| compound | space group | method | volume [Å3/atom] |
|---|---|---|---|
| rhombohedral Ga<sub>5</sub>Al<sub>2</sub>SbAs<sub>6</sub> | #160 | HSE06 | 24 |